When ordered Ge0.4375Si0.5625 in Pm is calculated with r²SCAN, the C46 is 0.0 GPa.
We ran r²SCAN on IrCuSn4 in I4/mcm and found that its small-sphere absorption in water over the 400–700 nm range is 9.3 μm²/μm³ and its small-sphere absorption in water over the 700–1350 nm range is 2.9 μm²/μm³.
When CaPdZnGa2 in I-4m2 is calculated with r²SCAN, the unscreened free-carrier plasma energy ħω_p is 6.27 eV, the lowest volume plasmon energy Ep is 12.82 eV, the LSPR quality factor −ε′/ε″ (λ = 633 nm) is 1.0, the total solar absorptance of an opaque surface is 29 %, the light transmittance τv of a 10 nm layer is 40 % and the width of the energy range where the principal components of Re ε differ in sign is 0.00 eV.
We ran r²SCAN on Y4CTeSe2 in P2/m and found that its interband imaginary permittivity ε″ at 3 eV is 5.0 and its interband imaginary permittivity ε″ at 5 eV is 8.8.
We ran r2SCAN+rVV10 shifted to the HSE06 gap on C12H8F2N2 in P21/c and found that its long-wavelength index of refraction is 1.90, its optical dielectric constant is 3.62, its real refractive index (589 nm) is 2.03, its zero-frequency electronic birefringence Δn(0) is 0.598, its Δn(589 nm) is 0.773 and its Abbe number Vd is 7.6.
We ran r2SCAN+U+rVV10 on MnSb2H4F16 in P-1 and found that its Sb quadrupolar coupling magnitude is 131 MHz and its Sb NQR frequency ν_NQR (highest line) is 36.8 MHz.
When TlNiGaO4 in Imma is calculated with r2SCAN+U, the electron DOS effective mass is 0.21 m0, the effective density of states for electrons at room temperature is 2.4e+18 per cm³, the spacing of the two lowest conduction bands in the spin channel of the CBM is 2.38 eV, the hole eff. mass is 2.5 m0, the hole density-of-states effective mass is 6.4 m0 and the NV (300 K) is 4.1e+20 per cm³.
When K2U3O8(IO3)4 in P-1 is calculated with r²SCAN, the electron occupation of the 3p subshell per potassium atom is 6.0, the centroid of the occupied K 3p PDOS (E_VBM = 0) is -11.02 eV, the electron occupation of the 6d subshell per uranium atom is 1.7, the centroid of the occupied U 6d PDOS (E_VBM = 0) is -3.31 eV, the electron occupation of the 5f subshell per uranium atom is 2.6 and the centroid of the occupied U 5f PDOS (E_VBM = 0) is -1.82 eV.
We ran r²SCAN on La2CuAg in Pmc21 and found that its Cu–Ag nearest-neighbor distance is 2.83 Å, its La–Cu nearest-neighbor distance is 3.02 Å and its La–Ag nearest-neighbor distance is 3.10 Å.
When YPt9In2 in P4/mmm is calculated with r²SCAN, the modulus of rigidity (G) is 71.0 GPa, the elastic modulus is 191 GPa, the Poisson's ratio (μ) is 0.35, the density is 17.4 g cm⁻³, the B is 207 GPa and the universal anisotropy index (5G_V/GR + KV/KR − 6) is 0.29.
We ran r²SCAN on ScCr2Al4 in I4/mmm and found that its wavelength of the dip in reflectivity is 520 nm and its dip reflectivity R_dip is 49 %.
We ran r²SCAN on the 121Sb Mössbauer spectrum of SrCu2SbAs in P4/nmm and found that its isomer shift at Sb nuclei (InSb standard) is 1.63 mm/s, its Mössbauer quadrupole coupling of antimony is -0.39 mm/s, its Vzz(Sb) is 0.89 ×10²¹ V/m² and its EFG asymmetry parameter η at the Sb site is 0.00.